Calculated properties

GGA-PBEsol gives Si at the Σ19 (116)[1-10] symmetric tilt grain boundary in bcc W (1.62 solute atoms per nm²) (remark: the same calculation in r2SCAN missed its lab check) an energy change on moving the solute from its most stable bulk W site to the most stable segregation site (negative if bound) of -2.07 eV.